Simulation summary

We ran ωB97M-V/SMD//B3LYP-D4 on the acid hydrolysis of the Si-N bond in the silicon oxynitride cluster model Si(OSiH3)2(NH2)-NHSiH3 by aqueous H3O⁺ (associative attack at 1 molar etchant, with 3 more water molecules included explicitly) (remark: this method missed its lab check; in ωB97M-V/SMD it lies below a neighboring minimum, so is no barrier from that side) and found that its Gibbs free energy of the second transition state (H transfer) relative to the separated reactants at 25 °C is 14.2 kJ mol⁻¹.
When a top Al atom (originally bonded to 5 F) carrying 1 py (py = pyridine) on 5-coordinate surface site on α-AlF3(01-12) (1.92 nm² slab cell) is calculated with r²SCAN+rVV10, the Bader charge on Al is 2.64 e, the total Bader charge on the ligands is 0.08 e, the outward relaxation of the Al atom is 0.27 Å, the minimum bond length of the Al atom to the surface is 1.79 Å and the residual coordination number of the Al atom to the surface is 5.
We ran LAK ΔSCF on r²SCAN geometries on an In atom (with a share of the trapped electrons; neighbours O at 2.11, 2.19, 2.23 and 2.33 Å; nearest metal Ga at 2.85 Å; 2.25 Å from the defect) at an O vacancy (charge 0; the missing O was bonded to 2 In, 1 Ga and 1 Zn; nearest metals Ga at 1.5 Å, Zn at 2.2 Å, In at 2.3 Å, In at 2.8 Å and Ga at 3.3 Å) in a-InGaZnO4 (cooling rate 270 K/ps) (remark: not checked against measurements; a learned potential made the glass) and found that its ΔBE(In 3d) relative to the In mean in the defect-free film is -0.25 eV.
When a surface O atom (bonded to Si, and to Si of the adsorbate; accepting an H bond from O; 0.4 Å below the adsorbate-free surface's top heavy atom) beside the adsorbed product of the step O-SiPh(OMe)2* + H2O → O-SiPh(OH)(OMe)* + MeOH (earlier: SiPh(OMe)3 binds at O-H and loses OMe as MeOH) on amorphous SiO2 with 4.1 OH per nm² (coverage 0.69 per nm²) is calculated with PBEsol ΔSCF on r²SCAN+rVV10 geometries (remark: its lab check passed, but had no case like this; one small patch, and a learned potential made the glass; the surface is metastable, as it has a lower form; the product may have lower forms), the O 1s binding energy (referenced to the vacuum level of the adsorbate-free surface, calibrated to one measured line) is 538.33 eV and the O 1s relative binding energy (substrate line set to zero) is 0.17 eV.
When adsorbed SiBr4 on the Si termination of C49-TiSi2(021) (indexed with a < c < b) is calculated with optB88-vdW//rev-vdW-DF2 (remark: the same calculation in rev-vdW-DF2 missed its lab check), the energy of adsorption (negative = exothermic) is -0.56 eV and the ΔE_f (vs. HBr(g), SiH4(g), H2(g)) is -3.65 eV.
When a hydrogen interstitial complexed with boron at a substitutional site (H_i–B_C) in diamond (carbon) (charge 0, atom: C with 1 H at 1.13 Å, 3 C at 1.52 to 1.53 Å and 1 B at 1.87 Å, 1.1 Å from the defect) is calculated with HSE06 ΔSCF on r²SCAN geometries (remark: such values missed their lab check; it made C-H's shift too negative), the binding-energy shift of the C 1s photoemission peak from its position in the defect-free material is 0.33 eV.
When a zinc interstitial (Zn_i) in ferroelectric lithium metatantalate is calculated with DFT (r2SCAN) (remark: a lower state may be missing; the guest may have taken a host atom's site), the no. of unpaired e⁻ (charge +2) is 0.0.
When an O atom (bonded to 1 In, 1 Ga and 1 Zn; 2.60 Å from the defect) at an O vacancy (charge 0; the missing O was bonded to 1 In, 1 Ga and 1 Zn; nearest metals Ga at 1.4 Å, In at 1.8 Å, Zn at 2.5 Å, In at 3.5 Å and In at 3.5 Å) in amorphous In-Ga-Zn oxide (In:Ga:Zn = 1:1:4) is calculated with HSE06 on r²SCAN geometries (remark: such values missed their lab check; a learned potential made the glass), the nuclear quadrupole coupling constant C_Q of ¹⁷O is 4.44 MHz.
We ran ωB97M-V/SMD//B3LYP-D4 on the second transition state in the aqueous cleavage of the Si-C bond of Si(OH)3-CH2CH2SiH3 (a cluster model of SiC or SiCO) by OH⁻ (3 further explicit waters, etchant at 1 mol/L, associative path; at this point: Si-C breaks and H transfer) and found that its Si-C Wiberg bond order (bond to the leaving group) is 0.18, its charge of the central Si in Knizia's intrinsic atomic orbital scheme is 1.88 e and its q_IAO(leaving C) is -0.82 e.
We ran DD-RSH-CAM on a zinc interstitial (Zn_i) in zinc-blende indium(III) antimonide (remark: a lower state may be missing; a charge may not be stable; a further charge may be stable; this method missed its lab check) and found that its most positive stable charge is 2 e.
We ran r²SCAN on r²SCAN+rVV10 geometries on a Si atom (bonded to 2 H and 2 N, and to O of the surface) of intact adsorbed SiH2(NEt2)2 on bare α-Al2O3(0001) (coverage 0.73 per nm²) (remark: partly dissociated, with a bond stretched by over 18%) and found that its ground-state Bader charge of Si is 2.85 e, its Si Bader charge (core-hole state, incl. hole charge) is 2.27 e and its extra electrons in the adsorbate's Bader volumes with the core hole relative to the ground state (overestimate of charge transfer) is 0.27.
We ran r²SCAN+rVV10//rev-vdW-DF2 on SiHCl3 adsorbed on W(110) (remark: the same calculation in rev-vdW-DF2 missed its lab check on binding energies; some starts fell apart, so it may be short-lived) and found that its harmonic Gibbs free energy of adsorption at 10 Pa and 200 °C is 0.49 eV, its harmonic Gibbs free energy of adsorption at 10 Pa and 300 °C is 0.73 eV and its harmonic Gibbs free energy of adsorption at 10 Pa and 400 °C is 0.96 eV.
We ran scalar-relativistic PBE0 on an isolated pair of neutral Ar and Kr atoms (lowest electronic state found, relative to the separate atoms) (remark: the same calculation in r2SCAN missed its lab check on noble gases' repulsion below 80 eV) and found that its interaction energy at a separation of 1.8 Å is 11.25 eV, its interaction energy at a separation of 2 Å is 6.094 eV, its interaction energy at a separation of 2.2 Å is 3.219 eV, its interaction energy at a separation of 2.4 Å is 1.660 eV, its interaction energy at a separation of 2.6 Å is 0.835 eV and its interaction energy at a separation of 2.8 Å is 0.409 eV.
We ran RPBE//rev-vdW-DF2 on the surface reaction CCHCHCHCCHCH2CO* + O* ⟶ CCHCHCHCCCH2CO* + OH* on the Rh(211) slab and found that its activation energy E_a (reference: reactants adsorbed separately) is 1.49 eV.
We ran r²SCAN-D4//ωB97X-D3(BJ) on gaseous AsF5 (name: arsenic pentafluoride) (remark: not checked against measurements) and found that its adiabatic IE to a weakly bound cationic complex of fragments is 13.62 eV, its EA_v is 0.65 eV, its EA (adiabatic) is 2.79 eV and its anion vertical detachment energy is 4.33 eV.
When the band of the C-H stretch of CH3 bonded to N (mixed with the symmetric C-H stretch of CH3 bonded to Si; the 2nd highest in wavenumber of 3 such; one mode per cell) at the reacting site after the step SiMe3(NMe2) → SiMe3* + NMe2* on bare (-111) surface of monoclinic HfO2 (1.3 nm² per periodic cell) is calculated with rev-vdW-DF2 (remark: such values missed their lab check in r2SCAN+rVV10; the product may have lower forms), the harmonic frequency is 2925 cm-1.
When one Br atom on free-standing graphene with a single C vacancy is calculated with transition-state theory on rev-vdW-DF2 on r²SCAN+rVV10 geometries (remark: not checked against measurements; the atom probably desorbs more easily than it passes; rough, by a factor of ten or more; no tunnelling), the decimal logarithm of the 25 °C crossing rate in s⁻¹ over the through-sheet barrier from the as-landed state is -81.8 and the decimal logarithm of the 400 °C crossing rate in s⁻¹ over the through-sheet barrier from the as-landed state is -29.7.
We ran harmonic transition-state theory on rev-vdW-DF2 on the surface reaction CH2CHCO* + O* ⟶ CHCHCO* + OH* on the Ru(0001) slab (remark: this method missed its lab check on barriers) and found that its log10 of the forward rate constant in s⁻¹ at 200 °C, per site at unit coverages is -1.5, its log10 of the forward rate constant in s⁻¹ at 300 °C, per site at unit coverages is 1.1, its log10 of the forward rate constant in s⁻¹ at 400 °C, per site at unit coverages is 2.9 and its log10 of the reverse rate coefficient in s⁻¹ per surface site at 300 °C, for unit coverages of the reacting species is 3.7.
When the gas-phase dissociative ionization e⁻ + WF5(NHMe) → WF4(NHMe)⁺ + F + 2 e⁻ is calculated with B2GP-PLYP-D3(BJ)//ωB97X-D3(BJ) (remark: not checked against measurements), the thermodynamic threshold (T = 0 K) is 12.58 eV.
When the gas-phase dissociative ionization e⁻ + MoO(Me-amd)2 → Mo(Me-amd)2 + O⁺ + 2 e⁻ (Me-amd: N,N'-dimethylacetamidinato) is calculated with r²SCAN-D4//ωB97X-D3(BJ) (remark: not checked against measurements), the thermodynamic threshold (T = 0 K) is 20.76 eV.
When the Ti(OH)2 + OH⁺ product channel in the gas-phase dissociation of Ti(OH)3⁺ is calculated with ωB97M-V//ωB97X-D3(BJ) (remark: not checked against measurements), the dissociation energy at 0 K is 10.57 eV.
When one Mn atom on a suspended graphene membrane with two adjacent carbon atoms missing is calculated with r²SCAN+rVV10 (remark: not checked against measurements; leaving the opening costs more), the activation energy for penetration of the sheet from the site where it lands is 0.26 eV.
We ran rev-vdW-DF2 on the reaction Al(CH3)Cl2* → AlCl2* + CH3* on Al-terminated RuAl(100) (remark: this method puts whole depositions too far uphill) and found that its ΔE_rxn (species adsorbed separately) is 0.73 eV.
When interstitial B in WO3 in P21/c is calculated with DFT (r2SCAN), the Bader charge of the B atom in charge state +3 is 2.43 e.
We ran LAK on r²SCAN geometries on an In atom (neighbours O at 2.09, 2.18, 2.19, 2.21, 2.22 and 2.42 Å; nearest metal Ga at 3.15 Å; 4.11 Å from the defect) at an O vacancy holding one H (charge 0; as H on metal; the missing O was bonded to 2 In and 1 Ga; nearest metals Ga at 1.8 Å, In at 2.3 Å, In at 2.6 Å, In at 3.7 Å and In at 3.7 Å) in amorphous In-Ga oxide (In:Ga = 1:1) (remark: not checked against measurements; a learned potential made the glass; it may ionize in a larger cell; the isotropic part lacks core polarization; this form is never the stable one in HSE06) and found that its isotropic hyperfine constant A_iso of ¹¹⁵In is 123 MHz, its weakest principal hyperfine coupling to the indium-115 nucleus is 121 MHz, its ¹¹⁵In hyperfine coupling tensor principal component (intermediate in magnitude) is 121 MHz and its ¹¹⁵In A-tensor principal value (largest by absolute value) is 128 MHz.
When tetragonal (P42/nmc) ZrO2 with In on 6.25% of the cation sites and Ta on 6.25% of the cation sites (stress-free, one quasi-random Zr28In2Ta2O64 cell) is calculated with DFT (LDA) (remark: the same calculation in r2SCAN+rVV10 missed its lab check), the relative energy with respect to the ferroelectric Pca2_1 phase is 21.9 meV per formula unit.
We ran hybrid DFT (HSE06) on F interstitial in a TiN(001)/amorphous HfO2/TiN(001) stack containing 5.2 additional O per nm² (interface 1, 2.3 Å on the electrode side, density per area 8.6×10¹³ cm⁻²) (remark: one site in one model; the defect moves or rebonds away from this site; only metastable here; includes a wider rearrangement of the stack; not checked against measurements) and found that its E_f at the electrode's E_F (F2 molecule reference) is 1.36 eV.
We ran DFT (LDA) on perovskite SrTiO3 ((111) film at -1% biaxial strain, space group P-1, pseudocubic axes a ≤ b ≤ c) (remark: not checked against measurements) and found that its lattice parameter a is 3.831 Å, its b-axis lattice constant is 3.832 Å, its c-axis lattice constant is 3.852 Å, its formula unit volume V_fu is 56.53 Å^3, its ⟨B–X–B⟩ angle (B = octahedral cation, X = bridging anion) is 169.8 deg and its largest absolute difference between a cell angle and 90° is 0.8 deg.
We ran RPBE on rescaled r²SCAN geometries on a free-standing 1.04 nm diameter [110] nanowire of Mo in Im-3m (24 atoms per repeat, 300 K, current along the wire) (remark: not checked against measurements) and found that its ballistic quantum conductance at ΔE_F = -0.2 eV is 8.59 G₀, its ballistic quantum conductance at ΔE_F = -0.1 eV is 9.42 G₀, its ballistic quantum conductance at ΔE_F = +0.1 eV is 7.71 G₀ and its ballistic quantum conductance at ΔE_F = +0.2 eV is 7.43 G₀.
We ran TASK on r²SCAN geometries on GaN (P63mc) with Be on 2.08% of the Ga sites (9.2×10²⁰ cm⁻³) (periodic array of neutral dopants, at the undoped r2SCAN lattice, no spin-orbit coupling) (remark: not checked against measurements) and found that its Fermi level position below the valence band maximum of the undoped host at the same hole concentration with a jellium background is 0.136 eV.
When the reaction CpH* → (Cp)* + H* on Ru/Si-terminated CsCl-type RuSi(110) is calculated with harmonic transition-state theory on RPBE//rev-vdW-DF2, the log10 of the forward rate coefficient in s⁻¹ at 200 °C is 4.6, the log10 of the forward rate coefficient in s⁻¹ at 300 °C is 6.2, the log10 of the forward rate coefficient in s⁻¹ at 400 °C is 7.4, the log10 of the reverse rate coefficient in s⁻¹ per surface site at 300 °C, for unit coverages of the reacting species is 8.2 and the reactive sticking coefficient at 300 °C (log10) is -11.6.
When N in place of O at the 180° domain wall on (100) in tetragonal PbTiO3 (with a and b clamped to SrTiO3, charge -1, defect at (0.5, 0.5, 0) of the non-polar parent's cell, one defect per 65 Å² of wall) is calculated with LDA on r²SCAN+rVV10 geometries (remark: not checked against measurements; uncorrected for its images' field, which can attract the wall), the E_bind (defect–wall, positive when attractive) is 0.162 eV and the absolute value of the defect energy difference between the two domains is 0.002 eV.